According to DFT (PBEsol), CsF6HgNa [P312, No. 149] has a mean density of states in a window of roughly ±0.2 eV centred on EF of 1.203 states/eV per atom.

At the DFT (PBEsol) level, Al3B2GaP6 [P3m1, No. 156] shows a c13 of 52.46 GPa, a c33 of 236.3 GPa, a c44 of 48.03 GPa, a Poisson's ratio νH in the Hill approximation of 0.259, a Vickers hardness (empirical model) of 8.638 GPa and a longitudinal wave velocity of the polycrystalline aggregate of 7.844 km/s.

According to r2SCAN meta-GGA, FH2K2Rb [I4/mmm, No. 139] (ε_biax = +0.75% in the (001) plane) has a min. optical phonon freq. at Γ (imag. as negative) of 59.32 cm-1, an average high-frequency dielectric constant of 2.384, a n_avg (long-wavelength limit, mean over directions) of 1.544 and a double refraction (ne − no) of 0.003.

At the PET-MAD-S 1.6 (machine-learned potential) level, Ga5N2AsSb2 [Cm] shows a min. optical phonon freq. at Γ (imag. as negative) of 59.42 cm-1.

According to rev-vdW-DF2, ZnGeS2 [P3m1] has a me* of 0.33 m0.

According to r2SCAN meta-GGA, CNTi2W2 [I-4m2, No. 119] (remark: doubtful) has a ρ(300 K) of 172.1 μΩ·cm.

At the r2SCAN meta-GGA level, Ga4AlN2P3 [R3m] shows a min. optical phonon freq. at Γ (imag. as negative) of 64.27 cm-1.

According to TASK, CsFRb2Te [P4/mmm, No. 123] has a me* of 0.43 m0.

At the DFT-LDA level, MoNi2Pt [I-4m2, No. 119] (remark: doubtful: it includes the strain energy of another functional's geometry) shows an E_f of -0.21 eV atom⁻¹.

According to HSE06 hybrid DFT, V2MoW [Pmmm] has an average volume per atom of 14.3 Å3/atom.

According to DFT (PBEsol), Al3Ru2 [I4/mmm, No. 139] has a ρ(300 K) of 8.9 μΩ·cm.

At the DFT (PBEsol) level, O6PbSrTi2 [Pmm2, No. 25] shows an average volume per atom of 12.1 Å3/atom.